First-principles data

We ran r2SCAN+rVV10 on La6As2SeS3 (C2/m) and found that its minimum La–S interatomic distance is 2.95 Å, its minimum La–As interatomic distance is 3.00 Å and its minimum La–Se interatomic distance is 3.06 Å.